Simulation summary

[HSE06] PdPtMg3, (001) surface slab, ~9 Å thick ({110} of the parent tetragonal lattice), outermost Mg replaced by Ag: theoretical band gap = 0.00 eV
[r²SCAN] monoclinic PtNiCo2B4 [Cm, #8]: volume = 8.5 Å³ per atom
[r²SCAN] tetragonal AlPt2Cr [P4/mmm, #123], neutral Al vacancy (V_Al), 32-atom host supercell: density of states within about 0.4 eV of the Fermi level = 0.514 states/eV per atom, spin polarisation near the Fermi level = 44.26 %, net spin moment of the cell = 31.38 μB, largest spin moment on one atom = 3.541 μB
[PET-OMAD-S (machine-learned potential)] orthorhombic AgCa2N [Cmcm, #63]: volume = 19.6 Å³ per atom
[r²SCAN] rhombohedral AlZn2PdY4(10-10) surface [R-3m, #166], film thickness 7.2 Å: mean distance to the nearest neighbour = 2.935 Å, distance between the film's outermost nuclei = 5.845 Å, shortest distance between two atoms = 2.753 Å
[r²SCAN] trigonal Sn3In3Au3Pd(11-20) surface [P3m1, #156], film thickness 8.9 Å: mean distance to the nearest neighbour = 2.747 Å, distance between the film's outermost nuclei = 7.041 Å, shortest distance between two atoms = 2.632 Å
[SOGGA] monoclinic Ga7PAs2Sb4 [Cm, #8], Se substituting for As (Se_As) (site 2 of 2), sublattice concentration 1/6 (remark: doubtful: it includes the strain energy of another functional's geometry): substitution energy = 0.01 eV
[r²SCAN] Ca2Pt2Cd, (010) film, about 9 Å thick, with Pd for the outermost Pt: work function = 3.26 eV
[HSE06] monoclinic AlGa5InSb7 [Cm, #8], neutral Sb vacancy (V_Sb) (site 5 of 7), relative to the pure elements, supercell of 42 atoms (remark: doubtful: it includes the strain energy of another functional's geometry): formation energy = 2.45 eV
[GGA-PBEsol] CoNiSi [Pnma], Mg substituting for Si, 1 in 8: spin polarisation near the Fermi level = -1.95 %
[r²SCAN+rVV10] orthorhombic NiPdTe(010) surface [Pnma, #62], film thickness 3.7 Å: surface energy = 0.94 J/m²
[mBJ] monoclinic SnGeSi4N8 [Pm, #6], Al substituting for Si (Al_Si) (site 3 of 4), sublattice concentration 1/8: theoretical widest gap near the Fermi level = 3.024 eV, theoretical gap between filled and empty levels = 0.059 eV
[r²SCAN+SOC] hexagonal In3AuCa3Ge2(10-10) surface [P-62m, #189], film thickness 12.7 Å: theoretical band gap = 0.00 eV
[HSE06] FeCoNiAl [F-43m], neutral Ni-on-Fe antisite, 32-atom cell: density of states within about 0.4 eV of the Fermi level = 0.238 states/eV per atom, spin polarisation near the Fermi level = -12.87 %, net spin moment of the cell = 42.27 μB, largest spin moment on one atom = 3.462 μB
[GGA-PBEsol] tetragonal Co5Si [P4/mmm, #123]: lowest optical phonon at the zone centre (negative if imaginary) = 137.9 cm⁻¹
[GGA-PBEsol] orthorhombic Cd2Pd2Ba3 [Immm, #71] (remark: doubtful: it relaxed to a cell whose proportions differ from the given one's by over 8%): volume = 30.7 Å³ per atom